Simulation summary

Task: estimate the DD-PBE0 on HSE06 geometries result for Sc on Si's site in diamond cubic Si (Fd-3m) (charge 0, spin 1/2, about Cs symmetry, nucleus: Si with 4 Si at 2.32 to 2.36 Å, 2.32 Å from the atom with the most spin) (remark: sensitive to the k-mesh).
Answer: atomic spin population (Voronoi partitioning) 0.018 electrons

Task: estimate the DD-PBE0 on HSE06 geometries result for the (F(i)–Mg(Zn)) defect complex in GaInO4Zn (P2/m, #10) (Ga and Zn ordered in rows, charge 0, spin 1/2, about C1 symmetry, nucleus: Ga with 5 O at 1.88 to 2.12 Å, 3.55 Å from the atom with the most spin) (remark: a lower, rearranged state exists).
Answer: atomic spin population (Voronoi partitioning) 0.001 electrons

Q: What does DD-PBE0 on HSE06 geometries give for the (C(N)–Al(Si)) defect complex in beta-N4Si3 (P63/m, #176) (charge +1, spin 1/2, on the N site with 3 Si at a mean 1.73 Å, about C1 symmetry, nucleus: Si with 3 N at 1.71 to 1.73 Å and 1 C at 1.93 Å, 1.93 Å from the atom with the most spin, the lower in isotropic coupling's size of 2 such)?
A: The atomic spin population (Voronoi partitioning) is 0.008 electrons.

Task: estimate the DD-PBE0 on HSE06 geometries result for the (O(i)–H(i)) defect complex in zincblende Si0.5Ge0.5 (an ordered alloy, charge 0, spin 1/2, about Cs symmetry, nucleus: Ge with 3 Si at 2.38 to 2.39 Å and 1 O at 2.60 Å, with the most spin) (remark: this charge is never the stable one).
Answer: atomic spin population (Voronoi partitioning) 0.393 electrons

Q: What does DD-PBE0 on HSE06 geometries give for F on O's site in HfSiO4 (I41/amd) (charge 0, spin 1/2, about Cs symmetry, nucleus: Si with 4 O at 1.64 to 1.66 Å and 1 Si at 2.66 Å, 2.66 Å from the atom with the most spin) (remark: this charge is never the stable one)?
A: The atomic spin population (Voronoi partitioning) is 0.098 electrons.

Q: What does DD-PBE0 on HSE06 geometries give for a Mn(Ga) center in wurtzite GaN (charge -1, spin 5/2, about C3v symmetry, nucleus: Mn with 4 N at 2.07 to 2.08 Å, part of the defect and with the most spin)?
A: The atomic spin population (Voronoi partitioning) is 4.524 electrons.

Task: estimate the r²SCAN on HSE06 geometries result for Ga on As's site in zinc-blende GaAs (F-43m) (charge -1, spin 1/2, about C3v symmetry, nucleus: Ga with 3 As at 2.45 to 2.46 Å and 1 Ga at 2.55 Å, 2.55 Å from the atom with the most spin).
Answer: atomic spin population (Voronoi partitioning) 0.211 electrons

Q: What does HSE give for Ti on Hf's site in monoclinic HfO2 (P21/c) (charge -2, spin 1, about C1 symmetry, nucleus: Hf with 7 O at 2.06 to 2.25 Å, 4.02 Å from the atom with the most spin)?
A: The atomic spin population (Voronoi partitioning) is 0.004 electrons and the Nd↑ − Nd↓ in the atom's PAW sphere is 0.004 electrons.

Task: estimate the DD-PBE0 on HSE06 geometries result for the (v(Si)–O(C)) defect complex in zincblende CSi (3C polytype, charge 0, spin 1, about C3v symmetry, nucleus: Si with 4 C at 1.88 to 1.89 Å, 4.65 Å from the atom with the most spin, mean of 3 alike).
Answer: atomic spin population (Voronoi partitioning) 0.004 electrons

Task: estimate the PBEsol on HSE06 geometries result for a H(i) center in quartz (O2Si) (P3221, #154) (charge 0, spin 1/2, about C2 symmetry, nucleus: Si with 4 O at 1.61 Å, 3.62 Å from the atom with the most spin, mean of 2 alike) (remark: this charge is never the stable one).
Answer: atomic spin population (Voronoi partitioning) 0.003 electrons

Q: What does r²SCAN on HSE06 geometries give for a Ti(Sn) center in rutile O2Sn (P42/mnm, #136) (charge +1, spin 1/2, about C2v symmetry, nucleus: Sn with 6 O at 2.05 to 2.10 Å, 4.76 Å from the atom with the most spin)?
A: The atomic spin population (Voronoi partitioning) is -0.001 electrons.

Q: What does PBEsol on HSE06 geometries give for a Fe(Ti) center in anatase (O2Ti) (charge 0, spin 2, about D2d symmetry, nucleus: Ti with 6 O at 1.89 to 2.01 Å, 3.78 Å from the atom with the most spin, mean of 4 alike)?
A: The atomic spin population (Voronoi partitioning) is 0.026 electrons.

Q: What does HSE give for a N(O) center in cubic O3Y2 (charge +2, spin 1/2, about C1 symmetry, nucleus: Y with 5 O at 2.17 to 2.28 Å and 1 N at 2.55 Å, 2.55 Å from the atom with the most spin, mean of 2 alike)?
A: The atomic spin population (Voronoi partitioning) is 0.018 electrons, the net s-electron spin within the atom's projector augmented-wave sphere is 0.002 electrons, the integrated p spin density inside the atomic PAW sphere is 0.014 electrons, the Nd↑ − Nd↓ in the atom's PAW sphere is 0.009 electrons and the f-electron spin density integrated over the atomic PAW sphere is 0.003 electrons.

Task: estimate the DD-PBE0 on HSE06 geometries result for the (v(N)–O(N)) defect complex in N2OSi2 (Cmc21, #36) (charge -1, spin 1/2, about C1 symmetry, nucleus: Si with 1 O at 1.65 Å, 2 N at 1.75 to 1.77 Å and 1 Si at 2.25 Å, 2.25 Å from the atom with the most spin).
Answer: atomic spin population (Voronoi partitioning) 0.071 electrons

Task: estimate the DD-PBE0 on HSE06 geometries result for a vacancy of P in zinc-blende GaP (F-43m) (charge -2, spin 1/2, about C2 symmetry, nucleus: Ga with 3 P at 2.39 to 2.58 Å and 1 Ga at 2.73 Å, 3.25 Å from the atom with the most spin, mean of 2 alike) (remark: this charge is never the stable one).
Answer: atomic spin population (Voronoi partitioning) 0.067 electrons

Task: estimate the PBEsol on HSE06 geometries result for a vacancy of O next to a vacancy of O in HfZrO4 (Pc) (polar orthorhombic phase, Hf and Zr in alternate (001) planes, charge +1, spin 1/2, on the O site with 1 Hf and 2 Zr at a mean 2.11 Å and the O site with 2 Hf and 2 Zr at a mean 2.19 Å, about C1 symmetry, nucleus: Hf with 6 O at 2.03 to 2.24 Å, 3.91 Å from the atom with the most spin).
Answer: atomic spin population (Voronoi partitioning) 0.172 electrons